Computed values

- gas-phase dissociative ionization e⁻ + HfH(NMe2) → HfH + NMe2⁺ + 2 e⁻: r2SCAN-D4//ωB97X-D3(BJ) (remark: not checked against measurements; the spin-orbit correction may lower a closed shell slightly too much; a ground state's spin is unsure; the ion is taken intact, though it has a lower isomer) 0 K thermochemical limit for the reaction 12.62 eV
- clean Cu(111) surface, reaction 2 CH3SO3* → C2H6SO3* + SO3* at a full inhibitor layer of methanesulfonic acid (bound by MeSO3H → CH3SO3* + ½ H2; 5.4 per nm²), cell footprint 1.48 nm²: RPBE//r2SCAN+rVV10 (remark: r2SCAN+rVV10 missed its lab check on layers' densities and losses) activation energy barrier 2.01 eV
- Si<sub>2</sub>Zr (space group Cmcm, orthorhombic), F<sub>Zr</sub> defect: PBEsol (remark: not checked against measurements; a host atom left its site as it relaxed) formation energy relative to the most stable F site in the extreme Zr-rich limit, where a native defect has zero formation energy 4.13 eV, formation energy relative to the most stable F site in the extreme Si-rich limit, where a native defect has zero formation energy 0.00 eV, formation energy above that of the most favorable F site, for chemical potentials at the middle of their allowed range 1.39 eV
- reaction Ir(acac)3(g) + 9/2 Al(CH3)2Cl(g) → IrAl3(s) + 3/2 AlCl3(g) + 3 CH2CCHCCH(g) + 6 CO(g) + 27/2 H2(g) + 3 CH3(g), acac: acetylacetonate: rev-vdW-DF2 (remark: this method missed its lab check, putting depositions too far uphill) electronic energy change of the reaction, ΔE 26.94 eV, reaction free energy at 200 °C with each gas at 1 bar 9.63 eV, reaction free energy at 300 °C with each gas at 1 bar 6.75 eV, reaction free energy at 400 °C with each gas at 1 bar 3.85 eV
- bare Ge(111), with adatoms and rest atoms (2×2): r2SCAN+rVV10 (remark: a thin slab's edges, which may be those of its other face) valence band maximum relative to vacuum -4.66 eV, conduction band minimum relative to the vacuum level -4.33 eV
- an isolated pair of neutral H and Ir atoms, lowest electronic state found: scalar-relativistic r2SCAN splitting between the two lowest-energy electron configurations found (R = 0.07 Å) 0.33 eV, splitting between the two lowest-energy electron configurations found (R = 0.1 Å) 0.38 eV, splitting between the two lowest-energy electron configurations found (R = 0.125 Å) 0.15 eV, splitting between the two lowest-energy electron configurations found (R = 0.15 Å) 0.49 eV, splitting between the two lowest-energy electron configurations found (R = 0.2 Å) 0.59 eV, splitting between the two lowest-energy electron configurations found (R = 0.25 Å) 0.18 eV
- gas-phase dissociation InMe2(OSiH3) → InMe2 + SiH3O: PBE0-D3(BJ)//ωB97X-D3(BJ) (remark: not checked against measurements) BDE at 0 K 4.11 eV
- O vacancy with one extra F atom near the interface between (001)-oriented bixbyite In<sub>2</sub>O<sub>3</sub> and an amorphous Al<sub>2</sub>O<sub>3</sub> overlayer, 2.4 Å deep in bixbyite-phase In<sub>2</sub>O<sub>3</sub>, relative to interface 1: HISS (remark: one site in one model; not checked against measurements) binding energy with respect to atomic F (positive = exothermic binding), q = +1 → +1 6.12 eV, binding energy with respect to free atomic fluorine (positive if bound) for E<sub>F</sub> at the valence band edge of bixbyite-type In<sub>2</sub>O<sub>3</sub> 2.58 eV, E<sub>bind</sub>(F) (isolated-atom reference, exothermic positive, E<sub>F</sub> at midgap of bixbyite In<sub>2</sub>O<sub>3</sub>) 4.36 eV, energy released on binding a free F atom with the Fermi level at the bottom of the conduction band of bixbyite In<sub>2</sub>O<sub>3</sub> 5.93 eV
- the reaction NO* → N* + O* on Al/Rh-terminated RhAl(110): harmonic transition-state theory on r2SCAN+rVV10//rev-vdW-DF2 (remark: the same calculation in rev-vdW-DF2 missed its lab check on barriers) base-10 logarithm of the forward reaction rate constant in s⁻¹ at 200 °C 8.6, base-10 logarithm of the forward reaction rate constant in s⁻¹ at 300 °C 9.2, base-10 logarithm of the forward reaction rate constant in s⁻¹ at 400 °C 9.7, log10 of the reverse rate constant in s⁻¹ at 300 °C, per site at unit coverages -12.0
- Al(Me-amd)I* + I* formation from Al(Me-amd)I2* on the Al/Ni-terminated (110) facet of NiAl, Me-amd: N,N'-dimethylacetamidinate: harmonic transition-state theory on rev-vdW-DF2 (remark: this method missed its lab check on barriers; an earlier saddle may be higher) log10 of the reverse rate constant in s⁻¹ at 300 °C, per site at unit coverages 8.4, log10 of the probability of reaction per surface impingement from the gas at 300 °C 0.0
- amorphous phase of InGaZnO<sub>4</sub> (3 K/ps quench), Zn atom (neighbours O at 1.93, 1.98, 2.05 and 2.20 Å; nearest metal Ga at 2.78 Å; 1.87 Å from the defect) at an O vacancy (charge +1; the missing O was bonded to 1 In, 1 Ga and 2 Zn; nearest metals Zn at 1.9 Å, Ga at 2.0 Å, In at 2.5 Å, Zn at 2.9 Å and Ga at 3.7 Å): LAK on r2SCAN geometries (remark: a learned potential made the glass; this form is never the stable one in HSE06) s-orbital spin population in the atom's PAW sphere 0.007 electrons, n<sub>p</sub>↑ − n<sub>p</sub>↓ within the atomic PAW sphere 0.013 electrons, net spin of d character in the atom's projector augmented-wave sphere 0.022 electrons
- the gas-phase reaction GeMe3(OMe) → GeMe3 + OMe: PBE0-D3(BJ) (remark: not checked against measurements) bond dissociation enthalpy at 298 K 368.6 kJ/mol, ΔrS(298 K, 1 bar) 165 J/(mol K)
- the reaction Si2* → 2 Si* on Si-terminated NbSi2(10-12): RPBE//rev-vdW-DF2 (remark: not checked against measurements) reaction energy with each species adsorbed separately 0.27 eV
- free-standing (111) slab of polar orthorhombic (Pca21) Hf<sub>0.5</sub>Zr<sub>0.5</sub>O<sub>2</sub> with 2 cation layers, c-axis polarization, alternating hafnium and zirconium planes, uptake of 1 OH⁻ per 45 Å² on the positive face and as many H⁺ on the negative face: r2SCAN+rVV10 (remark: not checked against measurements) mean d(M–O_2c) at the P⁺ surface 2.00 Å, mean Bader charge of 2-coordinate oxygen at the positively polarised face -1.26 e, mean d(M–O_3c) at the P⁺ surface 2.17 Å, mean Bader charge of 3-coordinate oxygen at the positively polarised face -1.32 e, mean d(M–O_4c) at the P⁺ surface 2.19 Å, mean Bader charge of 4-coordinate oxygen at the positively polarised face -1.34 e
- Mo(110)/a-Al<sub>2</sub>O<sub>3</sub>/Mo(110) MIM structure with 6.2 added oxygen atoms per nm², O atom (bonded to 3 Al at 1.74 to 1.92 Å; 3.1 Å from the defect's centre; 3.5 Å into the amorphous Al2O3 from the electrode's outer plane) at interstitial N (1.3 Å outside the electrode's outer plane) in a stack: PBEsol ΔSCF on r2SCAN geometries (remark: atoms' shifts narrowly missed their lab check; one small model of the interface; the stack has a lower, rebuilt form; includes a wider rearrangement of the stack; the shift's zero is unsure by a few tenths of an eV) ΔE<sub>B</sub>(O 1s) relative to the mean E<sub>B</sub> 3 to 5.5 Å from the metal in amorphous Al<sub>2</sub>O<sub>3</sub> without the defect -0.30 eV, O 1s core-level shift in the initial-state approximation, referenced to the average over sites 3–5.5 Å from the metal in defect-free a-Al<sub>2</sub>O<sub>3</sub> -0.35 eV, screening part of the O 1s XPS chemical shift, measured from the mean line position 3–5.5 Å away from the metal in amorphous Al<sub>2</sub>O<sub>3</sub> with the defect absent 0.05 eV
- acetic acid adsorbed on hydroxylated hexagonal La2O3(0001), with 10.0 OH per nm², coverage 0.83 per nm², reacted: split into C2H3O2 (on La) and H (on O), 1 O-H bond opened: ωB97M-V//r2SCAN+rVV10 (remark: not checked against measurements; one of several forms of this termination; the surface is metastable, as it has a lower form; other products may be lower) reactive adsorption energy from the gas (negative if exothermic) -1.90 eV